## orthorhombic yttrium pentaphosphate
HSE results
theoretical smallest valence-to-conduction band separation at the same k-point: 7.69 eV
theoretical Eg (with SOC): 7.69 eV

## Sr3B6O11F2 (P21, monoclinic)
HSE results
theoretical smallest valence-to-conduction band separation at the same k-point: 7.24 eV
theoretical Eg (with SOC): 7.24 eV

## TlBiBr4 (C2/c)
HSE results
theoretical smallest valence-to-conduction band separation at the same k-point: 3.56 eV
theoretical Eg (with SOC): 2.55 eV
theoretical smallest same-k valence-to-conduction gap with SOC: 2.71 eV

## K5NaBr6 (C2/m, monoclinic)
r²SCAN+rVV10 results
theoretical smallest valence-to-conduction band separation at the same k-point: 4.97 eV

## SbI3Br2Cl6 (P-1)
r²SCAN+rVV10 results
theoretical smallest valence-to-conduction band separation at the same k-point: 1.34 eV
theoretical Eg (with SOC): 1.27 eV

## CsTl2FeF6 (P21/c, monoclinic)
r²SCAN+U results
theoretical smallest valence-to-conduction band separation at the same k-point: 3.40 eV
theoretical Eg (with SOC): 3.37 eV

## K3AcPu2Te6 (C2/m, monoclinic)
r²SCAN+rVV10 results
theoretical smallest valence-to-conduction band separation at the same k-point: 0.76 eV
theoretical Eg (with SOC): 0.71 eV

## KBiCu2S3 (P-1, triclinic)
HSE results
theoretical smallest valence-to-conduction band separation at the same k-point: 1.44 eV
theoretical Eg (with SOC): 1.26 eV
theoretical smallest same-k valence-to-conduction gap with SOC: 1.26 eV